Computed values

Mg2Ir2Sn (Immm); DFT (r2SCAN); mean atomic volume: 18.2 Å3/atom